Calculated properties

r2SCAN predicts that the (112) facet of MoPd7 in No. 12 has a vacuum work function of 5.01 eV. r2SCAN gives the (010) surface of Cr2AlB2 in Cmmm a vacuum work function of 4.04 eV. r2SCAN predicts that the (010) facet of Al2Fe3Si4 in No. 63 (spin polarization neglected) has a vacuum work function of 3.90 eV. PBEsol predicts that the (310) surface of Sc4TiN5 in I4/m has a vacuum work function of 2.80 eV. r2SCAN gives the (0001) facet of Fe6Ge6Sc in No. 191 a vacuum work function of 5.11 eV. r2SCAN gives the (130) surface of LiNb2O5 in Cmcm a vacuum work function of 3.15 eV. r2SCAN gives the (10-11) facet of Cu2P2Sc in No. 164 a vacuum work function of 4.69 eV. r2SCAN predicts that the (211) surface of LiB6 in Pm-3m has a vacuum work function of 4.95 eV. r2SCAN gives the (311) facet of GeSiZr3 in No. 65 a vacuum work function of 3.69 eV. r2SCAN predicts that the (0001) surface of Tm3Rh4Cd in R-3m has a vacuum work function of 4.04 eV. r2SCAN predicts that the (101) facet of AuCo2Tm5 in No. 140 has a vacuum work function of 2.88 eV. r2SCAN predicts that the (331) facet of L21 AlCu2Ti has a vacuum work function of 4.09 eV. r2SCAN gives the (12-1) facet of BPd5 in No. 14 a vacuum work function of 4.61 eV. r2SCAN gives the (101) surface of HfTiSb in Pnma a vacuum work function of 3.81 eV. r2SCAN gives the (100) facet of CaGdPt4 in No. 216 a vacuum work function of 3.37 eV. r2SCAN predicts that the (001) facet of CoNiSi in No. 62 has a vacuum work function of 4.60 eV.